DFT results

SrNi2(PO4)2 (space group P-1) by r2SCAN+U → G 47.6 GPa, Young's modulus 121 GPa, Poisson coefficient 0.28, density 4.37 g/cm³, modulus of hydrostatic compression 83.6 GPa, universal anisotropy index A^U 0.99
Pb1 Se3 (space group No. 11) by r2SCAN+rVV10 → dE_g/dP -82.4 meV/GPa, calculated hydrostatic deformation potential of the gap (dE_g/dlnV) 1.52 eV, calculated V(∂E_g^dir/∂V) 1.81 eV, modulus of hydrostatic compression 18.4 GPa